According to DFT (r2SCAN), Ta3WB4 (Amm2) has an average volume of tantalum atoms by Bader partitioning of 12.4 Å³, an average volume of tungsten atoms by Bader partitioning of 14.2 Å³ and an average volume of boron atoms by Bader partitioning of 9.1 Å³.
At the DFT (r2SCAN) level, ZrCu2As2 (P-3m1) shows an average volume of zirconium atoms by Bader partitioning of 14.3 Å³, an average volume of copper atoms by Bader partitioning of 13.4 Å³ and an average volume of arsenic atoms by Bader partitioning of 22.3 Å³.